First-principles data

half-Heusler BiRhTi, (311) surface by r2SCAN meta-GGA (remark: may be polar) => E$_{surf}$ 1.48 J m⁻²
SnGa$_2$ZnN$_4$ (space group Pmn2$_1$, no. 31) by r2SCAN meta-GGA => net magnetic moment μ 0.00 Bohr magnetons per atom
SrLaAlGeO6 (space group F-43m), (110) surface by r2SCAN meta-GGA => E$_{surf}$ 1.58 J m⁻²
Pt$_3$Co$_6$Fe (space group C2/m, no. 12) by r2SCAN meta-GGA => theoretical band gap 0.00 eV
V$_2$SnTi$_4$O$_{15}$ (space group C2/c, no. 15) by r²SCAN+U => shear modulus μ 92 GPa, tensile modulus 234 GPa
Cd$_2$MgAs$_2$ (space group I4$_1$/acd, no. 142), (114) surface by r²SCAN+rVV10 (remark: perhaps lowered by a distortion) => E$_{surf}$ 0.70 J m⁻²
NaPbLaSnP$_4$S$_{12}$ (space group P1, no. 1) by r2SCAN meta-GGA => net magnetic moment μ 0.00 Bohr magnetons per atom
ordered Mg$_{0.5}$Zn$_{0.5}$O (space group Pna2$_1$, no. 33), (320) surface by r2SCAN meta-GGA => E$_{surf}$ 1.36 J m⁻²
BeLu$_2$O$_4$ (space group Pnma, no. 62) by r2SCAN meta-GGA => shear modulus μ 69 GPa, tensile modulus 177 GPa
Al$_7$Ga$_5$O$_{17}$ (space group Cm, no. 8) by r2SCAN meta-GGA => net magnetic moment μ 0.00 Bohr magnetons per atom
IrHg$_3$O$_6$ (space group R$\bar{3}$, no. 148) by r2SCAN meta-GGA => formation energy from the elements -0.47 eV/atom
Sr2GeI2 (space group P21/m), temperature: 600, bands: hse06, carriers: holes, doping: 19 by strained cells' stresses (r²SCAN+rVV10) => longitudinal modulus M passed to AMSET 48 GPa
LiZrNiIn (space group F-43m), temperature: 600, bands: hse06, carriers: holes, doping: 19 by strained cells' stresses (r²SCAN) => longitudinal modulus M passed to AMSET 212 GPa
GaCsP$_2$ (space group P2$_1$, no. 4), temperature: 900, bands: hse06, carriers: holes, doping: 19 by r²SCAN's bands fitted to HSE06's (with spin-orbit coupling) => HSE06+SOC band gap of the bands used 2.43 eV
RhGa$_2$Fe$_2$LiO$_8$ (space group P4$_3$2$_1$2, no. 96) by r²SCAN+U => shear modulus μ 74 GPa, tensile modulus 196 GPa
InScNaKO$_4$ (space group R3m, no. 160), wavelength: 248, thickness: 2000, diameter: 50, bias: 3, gap: HSE06, bands: semilocal by AMSET (on r²SCAN's bands) => photodiode electron mobility μ$_n$ 64.3 cm²/Vs, μ$_p$ in the photodiode 9.3 cm²/Vs
Be$_4$TeO$_7$ (space group F$\bar{4}$3m, no. 216) by r2SCAN meta-GGA => formation energy from the elements -2.36 eV/atom
MgSc$_4$P$_4$S (space group I4/mmm, no. 139) by r2SCAN meta-GGA => formation energy from the elements -1.66 eV/atom
Ti$_4$ScN$_4$ (space group I4/m, no. 87) by r2SCAN meta-GGA => shear modulus μ 153 GPa, tensile modulus 375 GPa
AgPdMgNaSb$_2$ (space group R3m, no. 160) by r²SCAN+rVV10 => 633 nm reflectivity contrast between light polarizations 3 points, a* − b* 39
Ag$_3$Sr$_6$TlTe$_{14}$ (space group P6$_3$/mcm, no. 193) by r²SCAN+rVV10 => shear modulus μ 19 GPa, tensile modulus 49 GPa
VF$_3$ (space group Cmcm, no. 63) by r2SCAN meta-GGA => shear modulus μ 38 GPa, tensile modulus 80 GPa
ScAl5N4 (space group P3m1) by r2SCAN meta-GGA => net magnetic moment μ 0.00 Bohr magnetons per atom
Sb$_2$TeSe$_2$ (space group R$\bar{3}$m, no. 166) by HSE06+D3, of the electrons alone, at long wavelengths => Δn 1.219, refraction index 5.640